First-principles data

harmonic transition-state theory on r2SCAN+rVV10//rev-vdW-DF2 run on reaction Ru(C2H5)Cp(CO)2* + O* → Ru(CH3CH)Cp(CO)2* + OH* on Ru(0001) (remark: the same calculation in rev-vdW-DF2 missed its lab check on barriers) finished: log10 of the forward rate constant in s⁻¹ (200 °C, per site at unit coverages) = 0.0, log10 of the forward rate constant in s⁻¹ (300 °C, per site at unit coverages) = 2.3, log10 of the forward rate constant in s⁻¹ (400 °C, per site at unit coverages) = 3.9, log10 of the backward rate constant in s⁻¹ (300 °C, per site at unit coverages) = 1.4